Relaxed structures from a DFT study of these cases:
- tris(acetylacetonato)iridium adsorbed on bare Ru(0001)
- the reaction Ir(acac)3 → C15H20IrO6* + H* (by C-H scission; Ir(acac)3 = tris(acetylacetonato)iridium) on bare Ru(0001)
- the reaction Ir(acac)3 → Ir(acac)2* + acac* (Ir(acac)3 = tris(acetylacetonato)iridium) on bare Ru(0001)

They can include metastable forms and reference structures, such as a clean host or a free molecule. Learned potentials proposed many of the starting structures, and made any amorphous part.

A slab (C15H21IrO6Ru100), relaxed in r2SCAN+rVV10 with the first 50 atoms held:
143
Lattice="13.485 0 0 -6.7425 11.6784 0 0 0 30" pbc="T T F"
Ru 0 1.557 6
Ru 2.697 1.557 6
Ru 5.394 1.557 6
Ru 8.091 1.557 6
Ru 10.788 1.557 6
Ru -1.348 3.893 6
Ru 1.348 3.893 6
Ru 4.045 3.893 6
Ru 6.742 3.893 6
Ru 9.44 3.893 6
Ru -2.697 6.228 6
Ru 0 6.228 6
Ru 2.697 6.228 6
Ru 5.394 6.228 6
Ru 8.091 6.228 6
Ru -4.045 8.564 6
Ru -1.348 8.564 6
Ru 1.348 8.564 6
Ru 4.045 8.564 6
Ru 6.742 8.564 6
Ru -5.394 10.9 6
Ru -2.697 10.9 6
Ru 0 10.9 6
Ru 2.697 10.9 6
Ru 5.394 10.9 6
Ru 1.348 0.779 8.126
Ru 4.045 0.779 8.126
Ru 6.742 0.779 8.126
Ru 9.44 0.779 8.126
Ru 12.136 0.779 8.126
Ru 0 3.114 8.126
Ru 2.697 3.114 8.126
Ru 5.394 3.114 8.126
Ru 8.091 3.114 8.126
Ru 10.788 3.114 8.126
Ru -1.348 5.45 8.126
Ru 1.348 5.45 8.126
Ru 4.045 5.45 8.126
Ru 6.742 5.45 8.126
Ru 9.44 5.45 8.126
Ru -2.697 7.786 8.126
Ru 0 7.786 8.126
Ru 2.697 7.786 8.126
Ru 5.394 7.786 8.126
Ru 8.091 7.786 8.126
Ru -4.045 10.121 8.126
Ru -1.348 10.121 8.126
Ru 1.348 10.121 8.126
Ru 4.045 10.121 8.126
Ru 6.742 10.121 8.126
Ru 2.704 1.559 10.249
Ru 1.359 3.894 10.249
Ru 4.047 3.89 10.248
Ru 9.425 3.898 10.204
Ru -2.686 6.222 10.245
Ru 8.09 6.232 10.249
Ru -1.345 8.55 10.248
Ru -5.388 10.906 10.248
Ru 0.003 10.9 10.247
Ru 5.391 10.892 10.23
Ru -0.001 1.548 10.252
Ru 5.398 1.546 10.252
Ru 8.088 1.558 10.258
Ru 10.789 1.558 10.258
Ru -1.354 3.904 10.257
Ru 6.743 3.889 10.258
Ru -0.006 6.227 10.256
Ru 2.703 6.225 10.262
Ru 5.392 6.232 10.257
Ru -4.047 8.561 10.259
Ru 1.342 8.564 10.263
Ru 4.046 8.557 10.252
Ru 6.736 8.562 10.251
Ru -2.696 10.897 10.252
Ru 2.702 10.906 10.268
Ru 1.389 0.779 12.288
Ru 4.052 0.775 12.302
Ru 6.724 0.782 12.292
Ru 12.208 0.781 12.345
Ru 0.016 3.095 12.295
Ru 2.738 3.095 12.289
Ru 5.397 3.111 12.303
Ru 8.07 3.127 12.293
Ru 10.756 3.163 12.293
Ru 4.068 5.399 12.286
Ru 6.757 5.419 12.294
Ru 9.422 5.428 12.28
Ru 1.374 5.451 12.305
Ru -2.701 7.803 12.297
Ru -0.02 7.825 12.293
Ru 2.667 7.765 12.305
Ru 8.118 7.76 12.286
Ru -4.005 10.127 12.291
Ru -1.354 10.104 12.302
Ru 1.304 10.115 12.29
Ru 4.059 10.107 12.302
Ru 6.769 10.157 12.306
Ru 9.412 0.778 12.353
Ru 5.421 7.757 12.424
Ru -1.373 5.441 12.461
H 1.748 5.02 14.273
O 4.18 9.808 14.32
Ir 11.535 2.008 14.395
O -0.3 3.236 14.422
H 2.359 7.808 14.362
C 4.44 8.517 14.392
O 7.024 10.023 14.405
O 9.868 0.874 14.517
C -0.413 4.58 14.494
C 5.79 8.004 14.605
C -1.632 5.299 14.706
H 1.55 10.395 14.725
C 0.868 5.221 14.943
H -1.479 6.352 14.931
C 3.307 7.693 14.948
H 3.548 6.636 15.047
C 6.809 8.947 15.004
H 7.424 0.209 15.083
H 0.753 6.289 15.106
H 5.829 7.046 15.114
C 10.638 4.782 15.305
H -3.732 6.759 15.27
H 8.616 5.412 15.541
C 1.451 11.209 15.464
C 9.494 0.239 15.585
O 10.423 3.587 15.583
C 9.617 5.792 15.754
H 1.186 4.733 15.873
H 3.036 8.114 15.927
H -4.918 9.157 16.197
O 12.168 1.477 16.31
C 7.583 8.694 16.262
H 1.129 10.778 16.41
H 7.669 7.629 16.473
C 10.206 0.196 16.777
H 9.711 5.911 16.839
C 11.458 0.759 17.077
H 7.041 9.157 17.093
H 2.996 11.309 17.571
H 13.076 0.16 18.321
C 12.054 0.522 18.437
H 12.111 1.473 18.971
H 4.733 11.494 19.028

A slab (C15H21IrO6Ru100), relaxed in r2SCAN+rVV10 with the first 50 atoms held:
143
Lattice="13.485 0 0 -6.7425 11.6784 0 0 0 30" pbc="T T F"
Ru 0 1.557 6
Ru 2.697 1.557 6
Ru 5.394 1.557 6
Ru 8.091 1.557 6
Ru 10.788 1.557 6
Ru -1.348 3.893 6
Ru 1.348 3.893 6
Ru 4.045 3.893 6
Ru 6.742 3.893 6
Ru 9.44 3.893 6
Ru -2.697 6.228 6
Ru 0 6.228 6
Ru 2.697 6.228 6
Ru 5.394 6.228 6
Ru 8.091 6.228 6
Ru -4.045 8.564 6
Ru -1.348 8.564 6
Ru 1.348 8.564 6
Ru 4.045 8.564 6
Ru 6.742 8.564 6
Ru -5.394 10.9 6
Ru -2.697 10.9 6
Ru 0 10.9 6
Ru 2.697 10.9 6
Ru 5.394 10.9 6
Ru 1.348 0.779 8.126
Ru 4.045 0.779 8.126
Ru 6.742 0.779 8.126
Ru 9.44 0.779 8.126
Ru 12.136 0.779 8.126
Ru 0 3.114 8.126
Ru 2.697 3.114 8.126
Ru 5.394 3.114 8.126
Ru 8.091 3.114 8.126
Ru 10.788 3.114 8.126
Ru -1.348 5.45 8.126
Ru 1.348 5.45 8.126
Ru 4.045 5.45 8.126
Ru 6.742 5.45 8.126
Ru 9.44 5.45 8.126
Ru -2.697 7.786 8.126
Ru 0 7.786 8.126
Ru 2.697 7.786 8.126
Ru 5.394 7.786 8.126
Ru 8.091 7.786 8.126
Ru -4.045 10.121 8.126
Ru -1.348 10.121 8.126
Ru 1.348 10.121 8.126
Ru 4.045 10.121 8.126
Ru 6.742 10.121 8.126
Ru 2.7 1.555 10.224
Ru -1.353 3.897 10.247
Ru 1.35 3.878 10.236
Ru 6.737 3.898 10.243
Ru 2.707 6.217 10.244
Ru 5.408 6.232 10.249
Ru -4.041 8.561 10.249
Ru 4.052 8.573 10.233
Ru 6.747 8.569 10.249
Ru 2.686 10.895 10.248
Ru 5.39 10.9 10.248
Ru 0.002 1.558 10.256
Ru 5.391 1.557 10.26
Ru 8.093 1.553 10.251
Ru 10.781 1.555 10.251
Ru 4.036 3.885 10.254
Ru 9.437 3.894 10.253
Ru -2.697 6.227 10.252
Ru -0.018 6.236 10.257
Ru 8.095 6.224 10.252
Ru -1.353 8.569 10.26
Ru 1.34 8.563 10.256
Ru -5.392 10.893 10.257
Ru -2.703 10.899 10.263
Ru -0.006 10.899 10.259
Ru 1.349 0.779 12.291
Ru 4.035 0.799 12.292
Ru 6.732 0.815 12.295
Ru 9.431 0.808 12.307
Ru 12.158 0.794 12.29
Ru -0.03 3.082 12.288
Ru 5.399 3.079 12.298
Ru 8.07 3.119 12.323
Ru 10.798 3.122 12.325
Ru -1.392 5.44 12.291
Ru 1.347 5.432 12.258
Ru 4.098 5.426 12.332
Ru 6.779 5.468 12.294
Ru 9.442 5.457 12.308
Ru -2.731 7.771 12.294
Ru -0.012 7.758 12.342
Ru 2.755 7.765 12.26
Ru 5.446 7.783 12.28
Ru 8.101 7.787 12.302
Ru -4.066 10.117 12.3
Ru 4.087 10.142 12.343
Ru 6.771 10.133 12.295
Ru -1.401 10.152 12.323
Ru 2.651 3.154 12.381
Ru 1.325 10.134 12.364
H 9.437 2.343 13.402
C 2.522 4.136 14.33
O 1.578 5.211 14.26
O 3.012 7.964 14.335
H 4.66 3.832 14.442
C 2.912 9.319 14.401
H -1.776 9.798 14.41
C 3.924 4.655 14.455
O 0.217 7.909 14.5
C 0.358 9.262 14.488
C 1.61 9.94 14.513
C 4.122 10.056 14.525
H 4.972 9.496 14.901
H 1.605 10.939 14.938
H 4.031 11.066 14.914
C -0.852 9.976 15.013
H -0.693 11.048 15.11
H 1.07 2.814 15.23
H 2.752 2.288 15.415
C 2.092 3.157 15.407
H 6.364 5.001 15.378
C 4.278 5.518 15.542
Ir 1.732 6.853 15.466
H 6.029 6.692 15.789
C 5.711 5.659 15.951
H -1.107 9.537 15.986
O 3.446 6.158 16.265
H 2.128 3.647 16.389
O 0.433 5.785 16.535
O 1.857 8.375 16.774
H 5.805 5.451 17.019
H -1.953 5.188 17.412
C -0.123 6.25 17.584
C 1.113 8.423 17.814
H 1.145 10.54 18.035
C -1.173 5.348 18.159
C 0.165 7.475 18.203
H -0.735 4.372 18.374
C 1.328 9.653 18.646
H 2.372 9.695 18.962
H -1.615 5.756 19.064
H -0.393 7.698 19.101
H 0.684 9.677 19.521

A slab (C15H21IrO6Ru100), relaxed in r2SCAN+rVV10 with the first 50 atoms held:
143
Lattice="13.485 0 0 -6.7425 11.6784 0 0 0 30" pbc="T T F"
Ru 0 1.557 6
Ru 2.697 1.557 6
Ru 5.394 1.557 6
Ru 8.091 1.557 6
Ru 10.788 1.557 6
Ru -1.349 3.893 6
Ru 1.348 3.893 6
Ru 4.045 3.893 6
Ru 6.742 3.893 6
Ru 9.439 3.893 6
Ru -2.697 6.229 6
Ru 0 6.229 6
Ru 2.697 6.229 6
Ru 5.394 6.229 6
Ru 8.091 6.229 6
Ru -4.046 8.564 6
Ru -1.349 8.564 6
Ru 1.348 8.564 6
Ru 4.045 8.564 6
Ru 6.742 8.564 6
Ru -5.394 10.9 6
Ru -2.697 10.9 6
Ru 0 10.9 6
Ru 2.697 10.9 6
Ru 5.394 10.9 6
Ru 1.348 0.779 8.126
Ru 4.045 0.779 8.126
Ru 6.742 0.779 8.126
Ru 9.439 0.779 8.126
Ru 12.136 0.779 8.126
Ru 0 3.114 8.126
Ru 2.697 3.114 8.126
Ru 5.394 3.114 8.126
Ru 8.091 3.114 8.126
Ru 10.788 3.114 8.126
Ru -1.349 5.45 8.126
Ru 1.348 5.45 8.126
Ru 4.045 5.45 8.126
Ru 6.742 5.45 8.126
Ru 9.439 5.45 8.126
Ru -2.697 7.786 8.126
Ru 0 7.786 8.126
Ru 2.697 7.786 8.126
Ru 5.394 7.786 8.126
Ru 8.091 7.786 8.126
Ru -4.046 10.121 8.126
Ru -1.349 10.121 8.126
Ru 1.348 10.121 8.126
Ru 4.045 10.121 8.126
Ru 6.742 10.121 8.126
Ru 10.773 1.565 10.245
Ru 4.039 3.891 10.25
Ru 9.431 3.899 10.208
Ru -2.691 6.224 10.238
Ru 8.091 6.23 10.248
Ru -1.344 8.552 10.241
Ru -2.701 10.899 10.245
Ru 0 10.902 10.246
Ru 5.392 10.883 10.239
Ru 5.397 1.548 10.256
Ru 0.009 1.568 10.264
Ru 2.701 1.557 10.258
Ru 8.085 1.554 10.256
Ru -1.352 3.909 10.258
Ru 1.351 3.885 10.251
Ru 6.743 3.892 10.255
Ru -0.007 6.226 10.259
Ru 2.702 6.234 10.256
Ru 5.395 6.216 10.254
Ru -4.046 8.568 10.255
Ru 1.346 8.567 10.254
Ru 4.041 8.56 10.256
Ru 6.747 8.562 10.255
Ru -5.393 10.901 10.265
Ru 2.697 10.904 10.276
Ru 4.074 0.771 12.298
Ru 6.714 0.78 12.293
Ru 12.113 0.772 12.251
Ru -0.018 3.133 12.318
Ru 2.749 3.114 12.291
Ru 5.392 3.116 12.303
Ru 8.073 3.127 12.286
Ru 10.775 3.104 12.271
Ru 4.051 5.418 12.283
Ru 6.768 5.421 12.29
Ru 9.42 5.44 12.28
Ru 1.385 5.461 12.309
Ru 5.401 7.722 12.341
Ru -2.707 7.809 12.289
Ru 0 7.829 12.288
Ru 2.672 7.776 12.283
Ru 8.14 7.757 12.287
Ru -3.991 10.098 12.295
Ru -1.353 10.109 12.299
Ru 1.31 10.098 12.299
Ru 4.025 10.083 12.314
Ru 6.777 10.093 12.339
Ru 1.393 0.791 12.367
Ru 9.408 0.809 12.353
Ru -1.346 5.476 12.466
H 1.652 1.416 14.143
H 5.086 7.218 14.19
O 12.242 0.565 14.322
H 1.751 5.122 14.309
O 4.234 9.921 14.377
O -0.391 3.455 14.502
C -0.438 4.814 14.471
C 5.43 9.423 14.483
C 6.639 10.209 14.535
C 6.671 11.638 14.458
O 9.726 1.175 14.638
Ir 11.372 2.383 14.66
C -1.63 5.581 14.706
H 1.786 10.45 14.753
C 1.106 0.737 14.911
C 0.862 5.413 14.931
H -1.452 6.628 14.933
C 5.521 7.993 14.915
H 7.522 9.726 14.937
H 7.388 0.107 14.96
H 0.817 6.497 15.014
O 10.232 3.897 15.232
C -2.902 5.116 15.151
H 6.527 7.675 15.177
H 1.874 0.101 15.345
H -3.728 7.094 15.315
C 1.468 11.248 15.444
H 0.775 1.511 15.611
H 8.592 5.765 15.55
C 9.363 0.484 15.674
C 9.613 6.098 15.735
H 4.831 7.846 15.753
H 1.115 4.976 15.905
H 1.116 10.786 16.364
O 11.811 2.022 16.74
H 9.774 6.139 16.818
C 9.939 0.541 16.941
C 11.062 1.252 17.41
H 2.711 11.596 17.678
H 12.496 0.813 18.922
C 11.445 1.101 18.858
H 10.834 0.369 19.382
H 11.349 2.07 19.352
